{"compound": "orthorhombic Mg₂ZrRh₂ intermetallic", "space_group": "Cmmm", "method": "r2SCAN meta-GGA", "absolute value of eQV_zz/h at the zirconium nucleus [MHz]": 3.25, "position of the highest-frequency peak in the zirconium NQR spectrum [MHz]": 0.942, "Rh-site Vzz [×10²¹ V/m²]": -2.99, "EFG asymmetry parameter η at the Rh site": 0.42}
{"compound": "orthorhombic Sc₂TiPt₂In₃ intermetallic", "space_group": "Amm2", "method": "r2SCAN meta-GGA", "absolute value of eQV_zz/h at the titanium nucleus [MHz]": 18.4, "position of the highest-frequency peak in the titanium NQR spectrum [MHz]": 3.90}